{"compound": "RbCaSb", "space_group": "P4/nmm", "method": "optPBE-vdW", "calculated direct gap Eg,dir [eV]": 1.724}
{"compound": "Sr2Co3Ge", "space_group": "R-3m", "method": "MACE-MPA-0 (machine-learned potential)", "frequency of the lowest Γ-point optical mode (negative values denote imaginary frequencies) [1/cm]": -86.13}